Simulation summary

PBEsol predicts that Ag3KRb2Sb2 (space group #166) has an ε(0) of 14.8.
PBEsol gives CNNaO (space group #160) (+2.4% (0001) biaxial strain, out-of-plane dimension fixed) an ε(0) of 4.7.
PBEsol gives MgPbSSe (space group P-6m2) (+1.6% biaxial strain in the (0001) plane) (remark: doubtful) an ε(0) of 37.6.
PBEsol gives RbSc2Se4Tl (space group #187) an ε(0) of 18.6.
PBEsol predicts that InAlPAs (space group Pmm2) (at 3 GPa) (remark: doubtful) has an ε(0) of 12.6.
PBEsol gives AlLiO4Zn2 (space group #121) an ε(0) of 7.4.
r2SCAN predicts that N2O5Zr4 (space group #108) (-2% (110) biaxial strain) has an ε(0) of 24.8.
PBEsol predicts that β-silicon nitride ([0001] axis strained uniaxially by -1.6%) has an ε(0) of 8.2. Measurements on unstrained Si3N4 (P63/m) find a static permittivity of 7.9 (ceramic, hot-pressed, at 10 GHz).
r2SCAN predicts that niningerite (magnesium sulfide) has an ε(0) of 14.5. Measurements on it find a static permittivity of 11 (rock salt).
PBEsol gives Bi2CN2O2 (space group P63/mmc) an ε(0) of 32.4.
r2SCAN gives scheelite-type rubidium perrhenate an ε(0) of 4.8.
N12 predicts that Ac2MgO4 (space group #139) has an ε(0) of 40.9.